DFT results

Li(110) [Im3̄m]/CrSb(101̄0) [P6₃/mmc] junction
functional: r²SCAN+rVV10
work of separation (WoS): 2.18 J/m²
shortest film–substrate distance: 2.73 Å
interfacial contact potential: -1.76 eV

Al(110) [Fm3̄m]/BaSiN₂(010) [Cmce] junction
functional: r²SCAN+rVV10
shortest film–substrate distance: 2.09 Å
interfacial dipole: 4.35 eV

ScOBr on CdI2
functional: r²SCAN+rVV10
E_bind: 8.85 meV/Å^2
d_int: 3.67 Å
interfacial dipole: -0.00273 eV

TiW(110) [Fd3̄m] [bcc (110)]/Si₃N₄(101̄0) [P31c] contact
functional: r²SCAN+rVV10 with HSE06 band edges
remark: this method failed a lab check: a barrier's change between two metals on one substrate
n-type Schottky barrier height: 3.49 eV
p-type Schottky barrier height: 2.65 eV

Sr in Al at 800 K
functional: r²SCAN
grain boundary segregation free energy: -1.55 eV
GB segregation energy at the energetically preferred site: -2.55 eV
solute-induced volume change ΔV per solute atom: 25.8 Å^3

Ti₂O(0001) [P3̄m1]/Ca₂AsI(0001) [R3̄m] junction
functional: r²SCAN+rVV10
remark: this method failed a lab check: work of separation
work of separation (WoS): 0.914 J/m²

GaP(100) [F4̄3m]/TiP₂S₆(100) [Fdd2] junction
functional: r²SCAN+rVV10
work of separation (WoS): 0.678 J/m²
shortest film–substrate distance: 2.14 Å
interfacial dipole: 0.0459 eV

ZnCdSe (Zn content 50%)/Cd₀.₃₁₂₅Mg₀.₆₈₇₅S₀.₀₆₂₅Se₀.₉₃₇₅ heterojunction, coherently strained to (001)-oriented InP
functional: HSE06 + SOC
ΔE_c (Cd₀.₃₁₂₅Mg₀.₆₈₇₅S₀.₀₆₂₅Se₀.₉₃₇₅ relative to Zn₀.₅Cd₀.₅Se): 0.472 eV
ΔE_v (Zn₀.₅Cd₀.₅Se relative to Cd₀.₃₁₂₅Mg₀.₆₈₇₅S₀.₀₆₂₅Se₀.₉₃₇₅): 0.493 eV
calculated E_g(Zn₀.₅Cd₀.₅Se): 1.75 eV
calculated E_g(Cd₀.₃₁₂₅Mg₀.₆₈₇₅S₀.₀₆₂₅Se₀.₉₃₇₅): 2.72 eV

MgS(100) [Fm3̄m]/C(100) [Fd3̄m] junction
functional: r²SCAN+rVV10
shortest film–substrate distance: 1.97 Å
interfacial dipole: -3.21 eV

film of GaSe(0001) [P6̄m2] on MgBr₂(0001) [P3̄m1]
functional: r²SCAN+rVV10 with HSE06 band edges
ΔE_v (GaSe relative to MgBr₂): 2.50 eV
ΔE_c (GaSe relative to MgBr₂): -1.18 eV

ZnSeTe (Te content 75%)/MgS₀.₁₈₇₅Se₀.₇₅Te₀.₀₆₂₅ heterojunction, coherently strained to (001)-oriented ZnSe₀.₂₅Te₀.₇₅
functional: HSE06 + SOC
ΔE_c (MgS₀.₁₈₇₅Se₀.₇₅Te₀.₀₆₂₅ relative to ZnSe₀.₂₅Te₀.₇₅): -0.0173 eV
ΔE_v (ZnSe₀.₂₅Te₀.₇₅ relative to MgS₀.₁₈₇₅Se₀.₇₅Te₀.₀₆₂₅): 1.36 eV
calculated E_g(ZnSe₀.₂₅Te₀.₇₅): 1.87 eV
calculated E_g(MgS₀.₁₈₇₅Se₀.₇₅Te₀.₀₆₂₅): 3.21 eV

CaTe(100) [Fm3̄m]/PbS(100) [Fm3̄m] junction
functional: r²SCAN+rVV10
work of separation (WoS): 0.438 J/m²
shortest film–substrate distance: 2.98 Å
interfacial dipole: -0.0269 eV